Simulation summary

Calculations on CsRb2CeF6 in P21/c with r2SCAN+U yield a formation energy of -3.5 eV per atom.
Calculations on Ga3PdNi2 in P4/mmm, No. 123 with r2SCAN yield a states at the Fermi level of 0.39 per eV per atom.
Calculations on MgInGa6 in Pmm2 with r2SCAN yield an absorption of a small sphere in water (400 to 700 nm) of 5.5 μm²/μm³ and an absorption of a small sphere in water (700 to 1350 nm) of 1.6 μm²/μm³.
With r2SCAN, we obtain for kuznetsovite (Hg3AsO4Cl) an electron density of states mass of 3.4 m_e, an effective density of conduction states at 300 K of 1.5e+20 per cm³, a distance to the next conduction band of 0.00 eV, a hole mass of 5.8 m_e, a hole density of states mass of 9.7 m_e and an effective density of valence states at 300 K of 7.6e+20 per cm³.
With r2SCAN+rVV10 shifted to the HSE06 gap, we obtain for K2ZnTiSe4 in I-4 a refractive index at long wavelengths of 2.33, an electronic permittivity of 5.42, a refractive index at 589 nm of 2.61, a birefringence at long wavelengths of 0.170, a birefringence at 589 nm of 0.176 and an onset of direct absorption at 1 per μm of 2.50 eV.
With r2SCAN+rVV10, we obtain for AgGeO3 in Pmma, No. 51 a mean Bader charge (Ag) of 1.07 e, a mean Bader charge (Ge) of 2.45 e and a mean Bader charge (O) of -1.17 e.
Calculations on Ta3Ca2Li2O10 in I4/mmm, No. 139 with r2SCAN yield an electrons per atom (filled shells, Ta 5d) of 2.5, a band centre from the Fermi level (filled shells, Ta 5d) of -7.58 eV, an electrons per atom (filled shells, O 2p) of 5.0 and a band centre from the Fermi level (filled shells, O 2p) of -6.53 eV.
Calculations on V2MnAg2SrO8 in C2/c, No. 15 with r2SCAN+U yield an electrons per atom (filled shells, Ag 4d) of 9.9, a band centre from the valence band top (filled shells, Ag 4d) of -2.36 eV, an electrons per atom (filled shells, Mn 3d) of 5.1, a band centre from the valence band top (filled shells, Mn 3d) of -2.52 eV, an electrons per atom (filled shells, V 3d) of 3.0 and a band centre from the valence band top (filled shells, V 3d) of -4.62 eV.